Relaxed structures from a DFT study of an ordered monolayer of the amine C18H39N (R-NH2 → RNH2*, R = octadecyl) on bare MgO(100)

They can include metastable forms, forms that only their symmetry keeps from distorting, and reference structures, such as a clean host or a free molecule. Many lattices were held, and may come from another functional. Learned potentials proposed many of the starting structures, and made any amorphous part.

A slab (36 C, 78 H, 15 Mg, 2 N and 15 O atoms), relaxed in rev-vdW-DF2 with the first 10 atoms held:
146
Lattice="-5.9328 2.9664 0 -2.9664 -5.9328 0 0 0 48" pbc="T T F"
O -4.468 -4.457 1
Mg -5.951 -2.973 1.04
Mg -2.985 -2.973 1.04
O -7.435 -1.491 1
O -4.468 -1.491 1
O -1.502 -1.491 1
Mg -5.951 -0.007 1.04
Mg -2.985 -0.007 1.04
Mg -0.018 -0.007 1.04
O -4.468 1.476 1
O -5.951 -2.97 3.137
Mg -7.439 -1.487 3.135
O -5.953 -0.009 3.137
O -0.016 -0.008 3.132
Mg -4.458 1.469 3.137
Mg -4.47 -4.458 3.151
O -2.982 -2.975 3.161
Mg -4.454 -1.49 3.154
Mg -1.52 -1.486 3.153
O -2.987 -0.008 3.157
Mg -5.947 -2.987 5.218
Mg -5.945 0.001 5.193
Mg -0.024 -0.016 5.196
O -4.461 -4.458 5.274
Mg -3.002 -2.959 5.336
O -7.412 -1.517 5.299
O -4.498 -1.491 5.305
O -1.481 -1.494 5.297
O -4.481 1.491 5.275
Mg -2.974 0.021 5.374
H -7.853 -1.001 7.105
H -3.8 -1.122 7.288
N -2.598 -3.336 7.581
N -3.343 -0.274 7.665
H -4.002 -4.841 7.818
H -4.961 1.034 7.794
H -2.052 -2.65 8.111
H -2.544 -0.578 8.226
C -3.484 -4.106 8.46
C -4.3 0.48 8.488
H -4.277 -3.436 8.845
H -5.635 -1.173 8.825
H -3.742 1.245 9.059
H -7.858 -2.42 9.219
C -5.142 -0.387 9.432
C -2.769 -4.794 9.622
H -1.098 -0.582 9.802
H -5.96 0.227 9.855
H -3.503 -1.605 10.182
H -2.315 -4.025 10.28
C -0.71 0.232 10.449
C -4.369 -1.042 10.581
H -5.646 -2.778 10.758
H -1.598 0.798 10.791
H -3.943 -0.253 11.233
H -5.036 2.031 11.306
C -5.238 -1.985 11.417
C -5.935 2.577 11.652
H -1.284 -2.128 11.795
H -6.119 -1.431 11.794
H -3.625 -3.187 12.226
H -8.526 -2.548 12.312
C -0.891 -1.333 12.46
C -4.511 -2.636 12.595
H -5.786 -4.38 12.734
H -1.78 -0.782 12.822
H -4.116 -1.846 13.265
H -5.212 0.445 13.281
C -5.402 -3.583 13.402
C -6.106 0.988 13.644
H -6.297 -3.033 13.752
H -7.375 -0.76 13.762
H -3.803 -4.771 14.253
H -5.723 1.78 14.318
C -6.995 0.033 14.438
C -4.701 -4.225 14.601
H -3.012 -0.037 14.717
H -1.958 -2.39 14.795
H -4.325 -3.43 15.275
H -5.388 -1.157 15.268
C -2.631 0.755 15.393
C -6.285 -0.615 15.625
H -7.553 -2.365 15.736
H -3.526 1.302 15.746
H -1.032 -0.439 16.236
H -5.906 0.177 16.303
C -7.177 -1.572 16.413
C -1.931 0.104 16.587
H -3.202 -1.647 16.69
H -2.143 -3.995 16.766
H -4.524 -5.039 17.269
H -5.572 -2.754 17.256
C -2.828 -0.856 17.371
C -6.474 -2.217 17.607
H -3.727 -0.314 17.723
H -4.762 1.955 17.712
H -1.226 -2.041 18.22
H -6.105 -1.424 18.287
C -7.366 -3.179 18.39
C -2.132 -1.508 18.567
H -3.379 -3.276 18.656
H -8.273 -2.644 18.732
H -5.759 -4.346 19.251
C -3.026 -2.478 19.34
H -1.77 -0.718 19.255
C -6.668 -3.814 19.592
H -3.937 -1.948 19.678
H -4.946 0.352 19.693
H -7.352 -0.674 20.21
H -6.312 -3.014 20.272
C -4.592 1.152 20.373
C -2.334 -3.115 20.546
H -3.561 -4.898 20.644
H -5.503 1.683 20.71
H -1.988 -2.316 21.231
H -2.982 -0.004 21.246
C -3.222 -4.089 21.322
H -4.142 -3.568 21.65
C -3.899 0.52 21.58
H -5.117 -1.265 21.662
H -7.536 -2.254 22.203
C -4.792 -0.455 22.346
H -3.554 1.32 22.264
C -2.524 -4.704 22.535
H -0.775 -0.559 22.65
H -5.72 0.065 22.653
H -2.186 -3.893 23.209
C -3.395 -5.683 23.324
H -3.188 -1.575 23.274
H -5.318 -2.872 23.607
C -4.126 -1.071 23.576
H -4.312 -5.167 23.67
H -4.734 2.076 24.174
C -5.027 -2.066 24.308
H -3.826 -0.266 24.274
C -5.643 2.598 24.525
H -5.968 -1.561 24.591
H -6.875 0.802 24.673
H -8.257 -2.527 25.194
H -3.445 -3.2 25.299
C -6.521 1.628 25.314
C -4.381 -2.675 25.551
H -1.48 -0.83 25.716
H -5.051 -3.399 26.042
H -5.976 1.182 26.162
H -4.134 -1.894 26.29

A slab (36 C, 78 H, 15 Mg, 2 N and 15 O atoms), relaxed in rev-vdW-DF2 with the first 10 atoms held:
146
Lattice="-5.9328 2.9664 0 -2.9664 -5.9328 0 0 0 48" pbc="T T F"
O -4.468 -4.457 1
Mg -5.951 -2.973 1.04
Mg -2.985 -2.973 1.04
O -7.435 -1.491 1
O -4.468 -1.491 1
O -1.502 -1.491 1
Mg -5.951 -0.007 1.04
Mg -2.985 -0.007 1.04
Mg -0.018 -0.007 1.04
O -4.468 1.476 1
Mg -4.466 -4.441 3.149
Mg -1.51 -1.498 3.136
O -5.952 -0.01 3.136
O -2.987 -0.006 3.133
O -0.017 -0.006 3.13
Mg -4.461 1.484 3.138
O -5.95 -2.973 3.161
O -2.984 -2.974 3.16
Mg -7.432 -1.493 3.153
Mg -4.47 -1.504 3.157
Mg -5.952 -0.001 5.204
Mg -2.981 0.001 5.192
Mg -0.032 -0.013 5.193
O -4.469 -4.48 5.289
O -7.438 -1.498 5.309
O -4.472 -1.455 5.309
O -1.488 -1.475 5.265
O -4.484 1.467 5.285
Mg -5.932 -2.995 5.358
Mg -2.971 -2.983 5.351
H -7.222 -2.375 7.232
H -3.513 -1.736 7.368
N -3.031 -2.617 7.58
N -6.413 -2.852 7.664
H -6.873 0.134 7.783
H -3.712 -3.246 8.007
H -4.256 1.182 7.972
H -5.906 -2.121 8.174
C -1.807 -2.488 8.384
H -4.847 -4.88 8.609
C -6.785 -3.939 8.583
H -1.605 -1.427 8.618
C -5.545 -4.418 9.335
H -7.56 -3.633 9.32
H -2.241 -4.336 9.378
H -5.03 -3.524 9.744
C -1.891 -3.322 9.656
H -5.711 -0.835 9.745
H -3.241 -0.402 10.125
H -2.673 -2.904 10.321
C -6.514 -0.488 10.426
C -2.825 0.553 10.499
H -0.778 -0.142 10.62
H -6.182 0.504 10.787
H -7.032 -2.425 11.228
H -3.595 0.979 11.174
C -1.542 0.291 11.296
H -4.093 -4.67 11.628
C -6.643 -1.457 11.6
H -4.578 -2.097 11.667
H -2.116 -1.597 12.196
H -7.414 -1.078 12.3
C -5.345 -1.7 12.363
C -1.715 -0.617 12.514
H -5.575 1.723 12.62
H -4.945 -0.737 12.734
H -5.924 -3.626 13.161
H -2.481 -0.184 13.188
C -0.416 -0.828 13.298
C -5.518 -2.666 13.533
H -2.991 -5.779 13.629
H -3.467 -3.349 13.618
H -6.285 -2.265 14.226
H -6.907 0.24 14.178
C -4.226 -2.923 14.305
C -6.503 1.217 14.509
H -4.437 0.572 14.592
H -3.808 -1.958 14.652
H -4.822 -4.822 15.157
H -1.332 -1.328 15.195
C -5.201 0.989 15.279
C -4.407 -3.855 15.501
H -2.355 -4.535 15.594
H -4.799 1.963 15.618
H -5.779 -0.911 16.143
H -5.168 -3.427 16.184
C -3.114 -4.102 16.275
C -5.36 0.057 16.482
H -2.697 -3.133 16.61
H -3.307 -0.626 16.55
C -4.057 -0.194 17.242
H -0.749 -0.056 17.151
H -6.112 0.482 17.176
C -3.294 -5.02 17.483
H -7.178 -2.745 17.577
H -3.635 0.772 17.578
H -4.652 -2.086 18.114
H -4.05 -4.581 18.165
C -7.933 -2.301 18.257
C -4.225 -1.12 18.448
H -2.178 -1.823 18.522
H -7.509 -1.332 18.584
H -4.973 -0.685 19.14
H -5.581 1.755 19.145
C -2.924 -1.378 19.21
C -8.115 -3.212 19.471
H -2.492 -0.413 19.537
H -6.072 -3.918 19.555
H -3.542 -3.254 20.099
H -2.931 -5.73 20.155
C -6.82 -3.47 20.239
C -3.102 -2.291 20.424
H -6.997 -0.056 20.507
H -6.387 -2.505 20.566
H -3.844 -1.84 21.113
H -4.475 0.589 21.131
C -1.805 -2.56 21.189
H -1.361 -1.597 21.507
H -2.003 0.815 21.525
C -4.035 1.553 21.454
H -2.449 -4.419 22.088
H -4.776 2.006 22.142
C -2.734 1.29 22.211
C -2.001 -3.459 22.41
H -5.247 -3.676 22.504
H -5.899 -1.226 22.511
H -2.745 -2.994 23.087
C -6.649 -0.77 23.189
H -3.379 -0.546 23.163
H -0.887 -0.355 23.47
H -6.206 0.186 23.527
C -2.905 0.413 23.451
H -7.292 -2.644 24.058
C -1.588 0.133 24.174
H -3.612 0.9 24.151
C -6.855 -1.686 24.398
H -4.083 -4.839 24.451
H -4.803 -2.418 24.524
H -7.606 -1.234 25.073
C -5.566 -1.954 25.173
H -2.209 -1.706 25.175
C -1.749 -0.734 25.421
H -5.137 -1.018 25.566
H -0.779 -0.934 25.903
H -5.736 -2.631 26.025
H -2.397 -0.241 26.165

A slab (36 C, 78 H, 15 Mg, 2 N and 15 O atoms), relaxed in rev-vdW-DF2 with the first 10 atoms held:
146
Lattice="-8.8991 5.9328 0 -2.9664 -2.9664 0 0 0 48" pbc="T T F"
O -4.468 -1.491 1
O -1.502 -1.491 1
Mg -5.951 -0.007 1.04
Mg -2.985 -0.007 1.04
Mg -0.018 -0.007 1.04
O -7.435 1.476 1
O -4.468 1.476 1
Mg -8.917 2.96 1.04
Mg -5.951 2.96 1.04
O -7.435 4.442 1
O -2.988 -0.005 3.138
Mg -7.426 1.466 3.136
O -8.913 2.955 3.137
O -5.954 2.96 3.138
Mg -7.446 4.455 3.139
Mg -4.466 -1.495 3.15
Mg -1.502 -1.488 3.152
O -5.95 -0.004 3.157
O -0.018 -0.007 3.151
Mg -4.465 1.478 3.153
Mg -2.988 -0.011 5.193
Mg -8.923 2.964 5.208
Mg -5.96 2.959 5.196
O -4.472 -1.493 5.299
O -1.502 -1.489 5.274
O -7.457 1.494 5.303
O -4.468 1.487 5.292
O -7.42 4.428 5.291
Mg -5.918 -0.012 5.353
Mg -8.9 5.919 5.366
H -7.159 0.793 7.168
H -1.272 0.489 7.406
H -9.878 3.998 7.543
N -6.468 0.168 7.623
N -0.386 0.037 7.67
H -3.942 2.218 7.748
H -7.374 4.256 8.196
H -2.875 -2.274 8.294
C -9.484 4.667 8.322
H -3.895 0.166 8.664
H -5.762 1.803 8.709
C -5.976 0.731 8.879
C -8.198 4.103 8.92
H -8.319 3.008 9.024
H -1.347 -1.214 9.133
H -4.91 -1.062 9.432
C -4.721 0.028 9.392
H -6.741 0.703 9.685
H -10.625 2.8 10.228
H -8.725 1.153 10.308
C -7.85 4.678 10.295
H -2.199 0.074 10.736
H -4.157 1.624 10.748
C -4.318 0.529 10.779
C -6.652 3.993 10.95
H -6.839 2.902 10.992
H -8.732 4.565 10.958
H -3.21 -1.247 11.337
C -3.081 -0.147 11.368
H -5.17 0.375 11.471
H -9.106 2.624 12.323
H -7.232 0.942 12.389
C -9.312 1.536 12.358
H -0.659 -0.045 12.814
C -2.798 0.291 12.806
H -2.707 1.395 12.841
C -8.136 0.816 13.018
H -5.373 2.694 13.039
H -7.248 4.383 12.99
H -1.61 -1.441 13.335
C -1.544 -0.338 13.412
H -3.673 0.041 13.438
C -7.836 1.302 14.436
H -7.633 2.391 14.416
H -5.754 0.712 14.46
C -1.32 0.055 14.873
H -11.035 2.776 14.895
H -4.252 -1.807 14.955
C -6.657 0.579 15.088
H -8.739 1.174 15.065
H -3.892 2.456 15.104
H -8.966 4.294 15.368
H -2.193 -0.266 15.475
C -8.945 5.397 15.477
H -4.273 0.481 16.533
C -6.359 1.058 16.509
H -6.162 2.149 16.495
C -8.748 5.756 16.949
H -9.561 2.573 16.977
H -2.804 -2.041 17.06
H -7.261 0.92 17.137
H -5.37 -0.751 17.171
C -5.177 0.34 17.159
H -7.475 4.073 17.429
H -0.722 -0.531 17.533
C -10.435 2.208 17.552
H -2.797 0.247 18.609
C -4.885 0.818 18.582
H -4.694 1.91 18.57
C -10.247 2.552 19.029
H -8.093 2.345 19.06
H -3.892 -0.986 19.248
C -3.701 0.105 19.235
H -5.789 0.675 19.206
H -10.243 3.653 19.152
H -6 3.838 19.5
C -8.966 1.972 19.63
H -8.154 5.152 19.605
H -3.219 1.677 20.643
H -1.329 0.004 20.698
C -3.414 0.586 20.657
C -8.783 2.308 21.11
H -6.63 2.098 21.15
H -8.78 3.408 21.238
H -2.434 -1.219 21.34
C -2.237 -0.129 21.32
H -4.322 0.448 21.277
H -7.508 0.625 21.586
C -7.506 1.726 21.716
H -9.66 1.94 21.679
H -4.722 -1.515 22.718
C -1.956 0.361 22.74
H -8.771 5.712 22.802
C -7.333 2.063 23.197
H -5.179 1.856 23.255
H -7.333 3.163 23.323
C -0.785 -0.353 23.415
H -2.868 0.232 23.355
H -9.88 4.49 23.435
H -6.058 0.383 23.686
C -6.061 1.484 23.814
H -8.213 1.693 23.76
H -3.289 -1.738 24.812
C -0.511 0.139 24.837
H -10.275 2.527 24.907
C -5.896 1.822 25.296
H -3.727 1.598 25.372
H -5.894 2.921 25.419
H -1.421 0.002 25.452
C -8.23 5.361 25.499
H -8.416 4.277 25.583
H -4.625 0.133 25.837
C -4.623 1.234 25.904
H -6.778 1.456 25.854
H -11.002 2.782 26.511
H -4.514 1.505 26.965

A slab (18 C, 39 H, 9 Mg, 1 N and 9 O atoms), relaxed in rev-vdW-DF2 with the first 6 atoms held:
76
Lattice="-5.9328 2.9664 0 -2.9664 -2.9664 0 0 0 48" pbc="T T F"
O -4.468 -1.491 1
O -1.502 -1.491 1
Mg -5.951 -0.007 1.04
Mg -2.985 -0.007 1.04
Mg -0.018 -0.007 1.04
O -4.468 1.476 1
Mg -1.511 -1.481 3.141
O -5.952 -0.006 3.138
O -0.018 -0.009 3.139
Mg -4.458 1.468 3.142
Mg -4.467 -1.491 3.155
O -2.986 -0.006 3.156
Mg -5.953 0.002 5.202
Mg -0.017 -0.008 5.216
O -4.465 -1.485 5.293
O -7.421 1.462 5.283
O -4.483 1.495 5.301
Mg -2.982 -0.031 5.363
H -5.113 -1.881 7.402
N -2.934 0.448 7.596
H -3.791 1.016 7.584
H -7.372 1.155 8.058
H -0.607 -0.389 8.697
C -2.762 -0.29 8.848
C -1.457 -1.077 8.887
H -3.613 -0.988 8.957
H -5.834 -0.351 9.66
H -2.798 0.374 9.738
H -5.05 1.133 10.22
C -7.211 1.214 10.246
H -8.059 0.525 10.427
C -5.901 0.452 10.42
H -1.349 -0.985 11.042
H -4.344 -1.699 11.333
C -5.764 -0.14 11.825
H -3.602 -0.199 11.892
H -6.616 -0.823 12.016
C -4.454 -0.882 12.073
H -5.866 0.674 12.57
H -5.918 2.895 12.983
C -4.343 -1.461 13.483
H -2.181 -1.543 13.516
C -3.037 -2.216 13.72
H -2.234 0.832 13.677
H -4.434 -0.643 14.225
H -4.49 1.566 14.621
C -2.908 -2.785 15.132
H -6.678 0.095 15.144
H -0.798 -0.49 15.34
C -7.534 -0.576 15.357
H -2.987 -1.963 15.87
H -3.047 0.24 16.269
H -5.235 -1.229 16.786
C -4.431 1.827 16.77
C -3.125 1.069 17
H -5.288 1.158 16.986
H -7.473 -0.313 17.505
H -1.611 -1.082 17.949
H -3.799 -2.544 18.445
C -2.996 0.514 18.418
H -3.854 -0.153 18.632
C -1.691 -0.242 18.666
H -3.078 1.346 19.144
H -6.122 0.578 19.669
C -1.569 -0.774 20.093
H -5.339 2.093 20.124
H -2.429 -1.436 20.314
C -6.201 1.439 20.362
H -1.652 0.07 20.806
H -4.693 -0.689 21.388
C -6.08 0.943 21.803
H -3.902 0.818 21.888
H -6.948 0.299 22.038
C -4.782 0.178 22.063
H -6.15 1.807 22.49
H -4.726 -0.195 23.098

A slab (18 C, 39 H, 9 Mg, 1 N and 9 O atoms), relaxed in rev-vdW-DF2 with the first 6 atoms held:
76
Lattice="-5.9328 2.9664 0 -2.9664 -2.9664 0 0 0 48" pbc="T T F"
O -4.468 -1.491 1
O -1.502 -1.491 1
Mg -5.951 -0.007 1.04
Mg -2.985 -0.007 1.04
Mg -0.018 -0.007 1.04
O -4.468 1.476 1
Mg -4.461 -1.499 3.143
O -5.949 -0.008 3.139
O -2.985 -0.007 3.14
Mg -4.477 1.486 3.141
Mg -1.499 -1.489 3.155
O -0.018 -0.004 3.157
Mg -5.95 -0.004 5.22
Mg -2.99 -0.007 5.207
O -4.488 -1.472 5.308
O -1.499 -1.485 5.292
O -4.452 1.464 5.286
Mg -5.92 2.957 5.358
H -4.142 -2.233 7.369
H -0.922 -0.892 7.57
N -0.461 0.024 7.589
H -6.669 -0.199 8.216
C -2.748 -2.67 8.858
H -2.53 -1.585 8.897
H -4.609 1.402 8.866
C -7.378 -0.485 9.016
H -0.428 0.085 9.734
H -4.692 -0.629 9.912
C -6.768 -0.25 10.397
H -2.614 0.91 10.457
C -5.447 -0.972 10.644
H -6.619 0.838 10.552
H -7.497 -0.56 11.171
H -2.821 -1.075 11.663
H -3.694 -2.534 12.146
C -4.925 -0.759 12.068
H -4.821 0.328 12.26
C -3.596 -1.451 12.359
H -5.688 -1.118 12.786
H -6.941 1.398 13.385
C -3.112 -1.269 13.798
H -7.807 -0.075 13.833
H -3.017 -0.188 14.023
C -7.712 1.003 14.075
H -3.88 -1.656 14.495
H -5.121 0.876 15.108
H -5.98 -0.612 15.52
C -7.228 1.153 15.516
H -1.207 -0.737 15.766
C -5.893 0.461 15.784
H -7.996 0.747 16.203
H -3.308 0.33 16.846
H -4.163 -1.171 17.218
C -5.422 0.587 17.232
C -4.087 -0.103 17.503
H -5.342 1.659 17.502
H -6.195 0.166 17.904
H -1.517 -0.23 18.599
H -2.361 -1.745 18.939
C -3.64 0 18.96
C -2.3 -0.68 19.24
H -3.575 1.068 19.249
H -4.418 -0.44 19.613
H -5.679 2.161 20.366
C -1.873 -0.593 20.704
H -6.515 0.638 20.685
H -1.82 0.471 21.007
C -6.466 1.701 20.995
H -2.657 -1.048 21.34
H -3.905 1.568 22.136
H -4.739 0.038 22.48
C -6.05 1.781 22.464
C -4.706 1.11 22.738
H -6.006 2.843 22.769
H -6.835 1.318 23.09
H -4.417 1.19 23.798

A slab (18 C, 39 H, 9 Mg, 1 N and 9 O atoms), relaxed in rev-vdW-DF2 with the first 6 atoms held:
76
Lattice="-5.9328 2.9664 0 -2.9664 -2.9664 0 0 0 48" pbc="T T F"
O -4.468 -1.491 1
O -1.502 -1.491 1
Mg -5.951 -0.007 1.04
Mg -2.985 -0.007 1.04
Mg -0.018 -0.007 1.04
O -4.468 1.476 1
Mg -4.46 -1.5 3.142
O -5.948 -0.009 3.139
O -2.987 -0.006 3.138
Mg -4.478 1.486 3.141
Mg -1.499 -1.489 3.156
O -0.017 -0.004 3.155
Mg -5.951 -0.005 5.213
Mg -2.989 -0.009 5.202
O -4.488 -1.476 5.308
O -1.498 -1.482 5.281
O -4.451 1.462 5.29
Mg -5.929 2.957 5.36
H -1.205 0.415 7.485
N -0.241 0.089 7.622
H -6.378 0.984 7.717
H -2.703 -2.119 8.091
H -3.976 1.6 8.079
C -6.089 1.808 8.394
C -4.682 1.587 8.931
H -4.668 -0.572 9.029
H -6.8 1.789 9.246
H -7.382 -0.529 9.588
C -4.545 0.285 9.718
H -2.381 0.263 9.755
H -5.374 0.207 10.448
H -3.14 -2.002 10.545
C -3.22 0.16 10.469
C -3.076 -1.148 11.247
H -3.119 1.012 11.168
H -6.849 1.853 11.38
H -3.94 -1.261 11.93
C -1.782 -1.252 12.053
H -7.641 -0.446 12.075
H -1.731 -0.415 12.776
C -7.561 0.389 12.798
H -5.4 0.372 12.86
H -8.409 0.26 13.497
C -6.246 0.266 13.566
H -3.241 1.071 13.629
C -6.103 -1.048 14.333
H -6.152 1.113 14.272
H -3.94 -1.082 14.373
H -3.976 1.818 15.047
C -4.78 -1.176 15.088
H -1.784 -0.371 15.17
H -4.673 -0.323 15.785
H -8.409 0.45 15.907
C -1.673 0.483 15.866
C -3.317 -2.612 16.621
H -2.513 0.393 16.582
H -6.234 1.16 16.69
H -3.211 -1.762 17.32
C -6.144 2.01 17.393
H -6.948 -0.961 17.474
H -1.062 -1.06 18.094
H -4.757 -0.273 18.205
C -4.833 1.887 18.17
H -7.718 -0.24 18.886
C -4.691 0.565 18.925
H -2.53 0.571 19.041
H -5.55 0.44 19.609
H -3.349 -1.713 19.732
C -3.393 0.443 19.723
H -3.33 1.276 20.449
C -3.261 -0.888 20.462
H -1.08 -0.947 20.591
H -4.119 -1.005 21.148
C -1.96 -1.045 21.248
H -7.839 0.935 21.736
H -1.871 -0.277 22.034

A slab (36 C, 78 H, 21 Mg, 2 N and 21 O atoms), relaxed in rev-vdW-DF2 with the first 14 atoms held:
158
Lattice="-8.8991 2.9664 0 -2.9664 -5.9328 0 0 0 48" pbc="T T F"
O -4.468 -4.457 1
Mg -8.917 -2.973 1.04
Mg -5.951 -2.973 1.04
Mg -2.985 -2.973 1.04
O -10.401 -1.491 1
O -7.435 -1.491 1
O -4.468 -1.491 1
O -1.502 -1.491 1
Mg -8.917 -0.007 1.04
Mg -5.951 -0.007 1.04
Mg -2.985 -0.007 1.04
Mg -0.018 -0.007 1.04
O -7.435 1.476 1
O -4.468 1.476 1
Mg -4.46 -4.462 3.144
O -8.917 -2.972 3.14
O -5.952 -2.972 3.136
O -2.984 -2.974 3.138
Mg -10.408 -1.499 3.145
Mg -7.427 -1.483 3.146
Mg -4.475 -1.486 3.141
Mg -1.493 -1.485 3.144
O -8.917 -0.008 3.141
O -2.983 -0.009 3.137
Mg -4.476 1.471 3.142
O -5.952 -0.009 3.158
O -0.02 -0.007 3.159
Mg -7.433 1.476 3.16
Mg -8.918 -2.98 5.221
Mg -5.951 -2.972 5.212
Mg -2.985 -2.974 5.22
Mg -8.917 -0.007 5.21
Mg -2.99 -0.01 5.204
O -7.415 -4.446 5.276
O -4.489 -4.441 5.294
O -10.387 -1.476 5.286
O -7.451 -1.511 5.309
O -4.454 -1.504 5.285
O -1.52 -1.504 5.298
O -7.437 1.476 5.294
Mg -5.927 0 5.365
Mg -8.898 2.963 5.369
H -4.064 -5.102 7.536
H -6.802 -0.946 7.506
H -1.009 -0.821 7.583
N -6.188 -0.125 7.589
N -0.445 0.038 7.591
H -6.79 0.684 7.781
H -3.859 1.253 7.832
H -10.168 -1.334 7.87
H -4.488 -1.107 8.291
C -5.155 -0.287 8.618
H -7.714 2.285 8.676
C -11.43 -2.839 8.756
C -10.7 -1.503 8.826
C -4.35 0.998 8.791
H -2.542 -3.649 8.922
H -8.016 -4.098 8.997
H -4.938 -3.486 9.267
H -8.428 0.077 9.276
H -5.577 -0.583 9.601
H -0.101 -0.044 9.712
H -2.631 0.074 9.733
H -8.994 -2.284 9.893
C -3.341 0.902 9.933
C -9.738 -1.472 10.012
C -5.529 -3.738 10.17
C -8.996 -0.153 10.197
H -6.246 -2.902 10.3
H -9.726 0.671 10.324
H -3.215 -2.279 10.743
H -6.667 1.327 10.684
H -10.292 -1.709 10.941
H -3.871 0.625 10.866
H -3.903 -4.65 11.273
H -7.338 -1.032 11.269
C -4.608 -3.805 11.39
C -8.043 -0.186 11.392
C -3.819 -2.521 11.639
C -7.248 1.101 11.598
H -7.949 1.949 11.726
H -4.524 -1.675 11.762
H -7.876 -3.389 12.085
H -1.494 -1.097 12.201
H -5.213 -4.043 12.287
H -8.619 -0.411 12.311
H -2.211 -3.454 12.749
H -5.601 0.194 12.67
C -6.301 1.045 12.795
C -2.905 -2.598 12.862
C -8.468 -3.602 12.997
H -9.168 -2.75 13.104
C -2.099 -1.323 13.1
H -2.793 -0.466 13.215
H -6.152 -2.136 13.514
H -11.626 -2.882 13.648
H -6.88 0.824 13.712
H -3.513 -2.823 13.761
H -6.832 -4.493 14.099
C -7.539 -3.646 14.209
H -9.396 0.703 14.212
C -1.184 -1.401 14.321
C -6.75 -2.355 14.42
H -7.457 -1.508 14.525
C -0.366 -0.131 14.55
H -4.018 -5.2 14.663
H -4.441 -0.885 14.96
H -8.131 -3.867 15.117
H -9.881 -1.7 15.101
H -1.791 -1.614 15.223
H -5.123 -3.249 15.533
C -5.83 -2.401 15.639
H -7.665 1.888 15.66
C -8.348 2.754 15.77
C -5.041 -1.112 15.863
C -10.493 -1.912 16
H -5.746 -0.265 15.975
H -2.278 -4.013 16.108
H -2.718 0.335 16.423
H -6.43 -2.625 16.543
H -8.147 -0.507 16.59
H -8.956 2.543 16.672
H -3.422 -2.025 16.969
H -8.896 -2.855 17.117
C -4.123 -1.174 17.083
C -9.586 -1.995 17.227
C -3.325 0.107 17.321
H -4.023 0.959 17.435
C -8.775 -0.725 17.477
H -9.465 0.137 17.573
H -3.962 -4.4 17.896
H -4.726 -1.403 17.983
H -10.201 -2.218 18.12
H -6.455 0.688 18.09
H -1.72 -0.828 18.429
C -2.413 0.029 18.545
H -7.201 -1.667 18.623
C -7.89 -0.805 18.72
C -4.569 -4.632 18.793
H -5.259 -3.775 18.92
C -7.08 0.464 18.977
H -7.771 1.323 19.083
H -2.232 -3.195 19.387
H -3.021 -0.196 19.442
H -7.709 -4.043 19.596
H -8.521 -1.022 19.604
H -2.963 -5.582 19.881
C -3.654 -4.728 20.014
H -5.5 -0.483 20.106
C -6.188 0.377 20.216
C -2.854 -3.45 20.261
H -3.526 -2.595 20.446
C -5.384 1.653 20.461
H -9.018 -3.416 20.62
H -4.263 -4.967 20.905
H -2.187 -3.546 21.132
H -6.815 0.154 21.099
H -4.734 1.565 21.346
